First-principles data

Calculations on hexagonal-diamond Ge (10$\bar{1}$0) (hydrogen-terminated film, 10.4 Å thick) with HSE yield a calculated direct band gap of 1.349 eV.
With GGA-PBEsol, we obtain for Nb4P4SeS3 (C2) a mean Se–neighbor distance (4 nearest neighbors) of 2.649 Å and a mean S–neighbor distance (4 nearest neighbors) of 2.588 Å.
With r2SCAN+D3(BJ), we obtain for a two-dimensional crystal of Ga$_2$SSe (P3m1, #156) (1-layer) a calculated E$_g$ of 2.7 eV.
With GGA-PBE, we obtain for Ni2InBi (Pmn21) a mean atomic volume of 18 Å³/atom.
With r2SCAN+D3(BJ), we obtain for a neutral S interstitial in TaNb3S4Se4 (P3m1) (36-atom cell) a greatest distance moved by any host atom of 0.290 Å.
Calculations on In$_3$P$_2$Sb (11$\bar{2}$0) (P3m1, #156) (thickness t = 8.6 Å) with revPBE yield a conduction band minimum below the vacuum level of 3.6 eV.
Calculations on Ge$_2$Si$_2$VW (Cmmm, #65) with PET-OMat-S (machine-learned potential) yield a ΔH$_f$ of -0.2 eV atom⁻¹.
Calculations on MoSi$_4$W (Cmmm, #65) with vdW-DF-cx (remark: doubtful: it includes the strain energy of another functional's geometry) yield a ΔH$_f$ of -0.5 eV atom⁻¹.
With PET-OMat-S (machine-learned potential), we obtain for Sb substituting for Te in Cd2SeTe (P3m1) (1 in 9) a ΔE$_{sub}$ of 1.4 eV.
Calculations on a film, in (001) orientation, of SrTe (thickness of about 13 Å, with substitution of the outermost Sr by Ba) with HSE06@PBE yield a conduction band minimum below the vacuum level of 2.2 eV.
Calculations on a sheet of WSSe (R3m) (1 layer) with DFT-LDA (remark: doubtful) yield a VBM depth below vacuum of 5.3 eV.
Calculations on GeO$_8$Sn$_3$ (Cmmm, #65) with GGA-PBEsol yield a cell parameter a of 6.610 Å, a lattice parameter b of 6.637 Å, a c-axis length of 6.268 Å, a density of 6.724 g cm⁻³, a nearest-neighbor distance averaged over all atoms of 1.973 Å and a mean Ge–neighbor distance (6 nearest neighbors) of 1.925 Å.
With PET-OMat-S (machine-learned potential), we obtain for C$_3$Ge$_2$Si$_4$Sn (I$\bar{4}$m2, #119) an isotropic shear modulus μ (Hill approximation) of 66.23 GPa, a VRH Young's modulus of 166.4 GPa, an elastic stiffness c11 of 176.3 GPa, an elastic stiffness c12 of 66.76 GPa, an elastic stiffness c13 of 87.60 GPa and an elastic stiffness c33 of 193.0 GPa.
Calculations on 4H-SZn (10$\bar{1}$0) (thickness t = 10.0 Å) with GGA-PBE yield a VBM depth below vacuum of 5.9 eV. Experiment gives SZn (phase not stated) an ionisation energy of 7.5 eV (photothreshold).
Calculations on a two-dimensional crystal of PdPtSe$_2$Te$_2$ (Pm, #6) (1-layer) with optB88-vdW yield a ΔH$_f$ of -0.1 eV atom⁻¹.
Calculations on MgMn$_3$Ni$_8$Sn$_4$ (Pm$\bar{3}$m, #221) with GGA-PBE yield a total magnetic moment per atom of 0.7 Bohr magnetons per atom.